crystal  space group  system  method  remark  result
diamond cubic Si  Fd-3m  Au on Si's site, net spin 1 μB at charge 0 and 0 μB at charge -1  DFT-r2SCAN  the spin is unsure; such energies were too low in their lab check  vertical emission energy for radiative electron capture at charge state 0 0.21 eV; optical ionization energy (vertical) for electron detrapping from charge -1 0.38 eV; E$_{em}$^vert (h⁺ capture, initial q = -1) 0.39 eV; vertical excitation energy from the VBM to the defect level, initial charge state 0 0.56 eV
m-HfO$_{2}$  -  Se at the O position, O site type: 3 × Hf at mean 2.08 Å, spin polarization 1 μB at q = +3 and 0 μB at q = +2  DFT-HSE06  it has rearranged away from the named sites; one charge is never the lowest (negative U); such energies were too low in their lab check  vertical emission energy for radiative electron capture at charge state +3 3.40 eV; optical ionization energy (vertical) for electron detrapping from charge +2 5.56 eV
alpha-quartz SiO2  P3221  interstitial O, net spin 1 μB at charge -1 and 0 μB at charge -2, in a metastable form at charge -1  DFT-r2SCAN  such energies were too low in their lab check  vertical emission energy for radiative electron capture at charge state -1 0.83 eV; optical ionization energy (vertical) for electron detrapping from charge -2 4.67 eV; E$_{em}$^vert (h⁺ capture, initial q = -2) 1.94 eV; vertical excitation energy from the VBM to the defect level, initial charge state -1 5.78 eV
InGaZnO4  P2/m  Si on Ga's site next to a vacancy of O, with its cations ordered, on the O site with 2 Ga + 2 Zn neighbours at a mean 1.99 Å, net spin 1 μB at charge +2 and 0 μB at charge +1, in a metastable form at charge +2  DFT-HSE06  one charge is never the lowest (negative U); the pair isn't bound at some charges; such energies were too low in their lab check  vertical emission energy for radiative electron capture at charge state +2 0.19 eV; optical ionization energy (vertical) for electron detrapping from charge +1 2.64 eV; E$_{em}$^vert (h⁺ capture, initial q = +1) 0.38 eV; vertical excitation energy from the VBM to the defect level, initial charge state +2 2.83 eV
beta-Ga$_{2}$O$_{3}$  -  N at the O position, O site surrounded by 3 Ga atoms averaging 1.87 Å away, m$_{tot}$(q = 0) = 1 μB, m$_{tot}$(q = -1) = 0 μB, q = -1 not in its ground-state configuration  DFT-r2SCAN  the host also self-traps holes; such energies were too low in their lab check  E$_{em}$^vert (h⁺ capture, initial q = -1) 1.15 eV
4H-SiC  -  Cl-vacancy pair (Cl$_{C}$–V$_{C}$), at two h-type C lattice sites, spin moment 0 μB in the +1 charge state and 1 μB in the 0 charge state  DFT-r2SCAN  such energies were too low in their lab check  vertical emission energy for radiative electron capture at charge state +1 0.09 eV; optical ionization energy (vertical) for electron detrapping from charge 0 1.24 eV; E$_{em}$^vert (h⁺ capture, initial q = 0) 1.36 eV; vertical excitation energy from the VBM to the defect level, initial charge state +1 2.52 eV
zinc-blende SiGe  F-43m  interstitial B, an ordered alloy, net spin 1 μB at charge 0 and 0 μB at charge -1, in a metastable form at charge 0  DFT-r2SCAN  one charge is never the lowest (negative U); such energies were too low in their lab check  vertical emission energy for radiative electron capture at charge state 0 0.19 eV; vertical excitation energy from the VBM to the defect level, initial charge state 0 0.58 eV
AlN  -  vacancy on the N sublattice, μ$_{tot}$(q = +3) = 0 μB, μ$_{tot}$(q = +2) = 1 μB  DD-r2SCAN  such values missed their lab check  vertical emission energy for radiative electron capture at charge state +3 4.09 eV; optical ionization energy (vertical) for electron detrapping from charge +2 6.52 eV; E$_{em}$^vert (h⁺ capture, initial q = +2) 0.13 eV; vertical excitation energy from the VBM to the defect level, initial charge state +3 2.56 eV
GaN  -  Ge at the N position, μ$_{tot}$(q = 0) = 1 μB, μ$_{tot}$(q = -1) = 0 μB  DFT-HSE06  such energies were too low in their lab check  vertical emission energy for radiative electron capture at charge state 0 0.81 eV; optical ionization energy (vertical) for electron detrapping from charge -1 1.88 eV; E$_{em}$^vert (h⁺ capture, initial q = -1) 1.33 eV; vertical excitation energy from the VBM to the defect level, initial charge state 0 2.41 eV
ordered Hf$_{0.5}$Zr$_{0.5}$O$_{2}$  Pc  Mn at the Hf position, μ$_{tot}$(q = +1) = 2 μB, μ$_{tot}$(q = 0) = 3 μB  DFT-r2SCAN  the spin is unsure; may be a broken-symmetry spin state; such energies were too low in their lab check  vertical emission energy for radiative electron capture at charge state +1 3.35 eV
hexagonal La$_{2}$O$_{3}$  P-3m1  Zn at the La position, μ$_{tot}$(q = +1) = 2 μB, μ$_{tot}$(q = 0) = 1 μB  HISS  the same atoms are lower as another defect; the host also self-traps holes; such values missed their lab check  E$_{em}$^vert (h⁺ capture, initial q = 0) 0.08 eV; vertical excitation energy from the VBM to the defect level, initial charge state +1 2.43 eV
beta-Si$_{3}$N$_{4}$  -  Ge at the N position, N site surrounded by 3 Si atoms averaging 1.73 Å away, m$_{tot}$(q = +3) = 0 μB, m$_{tot}$(q = +2) = 1 μB, q = +3 not in its ground-state configuration  HISS  a lower electronic state was found; one charge is never the lowest (negative U); such values missed their lab check  vertical emission energy for radiative electron capture at charge state +3 4.14 eV; vertical excitation energy from the VBM to the defect level, initial charge state +3 2.48 eV
monoclinic ZrO2  P21/c  Te on O's site, on the O site with 4 Zr neighbours at a mean 2.21 Å, net spin 0 μB at charge +6 and 1 μB at charge +5  HISS  it has rearranged away from the named sites; one charge is never the lowest (negative U); an unsure charge correction; the host also self-traps holes; such values missed their lab check  E$_{em}$^vert (h⁺ capture, initial q = +5) 0.22 eV; vertical excitation energy from the VBM to the defect level, initial charge state +6 4.57 eV
alpha-Al2O3  R-3c  P on O's site, net spin 0 μB at charge +7 and 1 μB at charge +6  DD-r2SCAN  it has rearranged away from the named sites; one charge is never the lowest (negative U); the same atoms are lower as another defect; an unsure charge correction; such values missed their lab check  vertical emission energy for radiative electron capture at charge state +7 3.95 eV; optical ionization energy (vertical) for electron detrapping from charge +6 7.62 eV; E$_{em}$^vert (h⁺ capture, initial q = +6) 2.53 eV; vertical excitation energy from the VBM to the defect level, initial charge state +7 6.20 eV
MgO  -  P at the O position, μ$_{tot}$(q = 0) = 1 μB, μ$_{tot}$(q = -1) = 0 μB  DFT-HSE06  such energies were too low in their lab check  vertical emission energy for radiative electron capture at charge state 0 2.31 eV; optical ionization energy (vertical) for electron detrapping from charge -1 4.46 eV; E$_{em}$^vert (h⁺ capture, initial q = -1) 2.08 eV; vertical excitation energy from the VBM to the defect level, initial charge state 0 4.23 eV
Ge  -  substitutional Y dopant, μ$_{tot}$(q = +1) = 0 μB, μ$_{tot}$(q = 0) = 1 μB  DFT-HSE06  it has rearranged away from the named sites; one charge is never the lowest (negative U); such energies were too low in their lab check  vertical emission energy for radiative electron capture at charge state +1 0.70 eV; optical ionization energy (vertical) for electron detrapping from charge 0 0.78 eV; vertical excitation energy from the VBM to the defect level, initial charge state +1 0.09 eV
bixbyite In$_{2}$O$_{3}$  Ia-3  vacancy on the In sublattice, In site surrounded by 6 O atoms averaging 2.18 Å away, m$_{tot}$(q = -2) = 1 μB, m$_{tot}$(q = -3) = 0 μB, q = -2 not in its ground-state configuration  DD-r2SCAN  one charge is never the lowest (negative U); the host also self-traps holes; such values missed their lab check  E$_{em}$^vert (h⁺ capture, initial q = -3) 1.21 eV